B3LYP-D4/C-PCM gives the second transition state in the aqueous cleavage of the Si-Si bond of SiH2(OH)-Si(GeH3)3 (a cluster model of SiGe) by F⁻ (3 further explicit waters, etchant at 1 mol/L, associative path; at this point: Si-Si breaks) a distance between the central Si and the leaving Si of 3.160 Å and an imag. freq. (abs. value) of 31 cm⁻¹. r²SCAN on r²SCAN+rVV10 geometries gives the reaction Ti-O + HF → Ti-F + H-O of one molecule with one Ti-O bond in amorphous TiO2 (at one 1.92 Å bond picked as typical, with the attacked Ti bonded to 6 O, and the leaving O to 3 Ti at angles of 97° and 155° to the bond) (remark: the same calculation in r2SCAN+rVV10 missed its lab check on reaction energies; a learned potential made the glass; the search is unsure in glasses with a metal; the molecule splits at another bond first; the attacked bond doesn't fully break) an energy of reaction from the separated gas molecule and glass, negative when energetically favored of -0.03 eV.